First-principles data

1. BiSSbTe2 in Cm: PET-OMAD-S (machine-learned potential) cell volume per atom 30 A^3/atom
2. Pt2S6Sn in P-31m: PBE+D3(BJ) ΔE_f -0.5 eV/atom
3. niobium(IV) oxide (NbO2) in P63/mmc: PBE+D3(BJ) density 5.602 g/cm3, average nearest-neighbor distance 2.076 Å, cell length a 2.963 Å, unit-cell parameter c 9.741 Å, average O-site bond length (3 nearest neighbors) 2.076 Å [expt.: NbO2 (I41/a): density 5.9 g/cm³ (single crystal, 293 K)]
4. C2NbSi in P3m1, (0001) in-plane biaxial strain of +2%: PET-OMAD-S (machine-learned potential) cell volume per atom 13 A^3/atom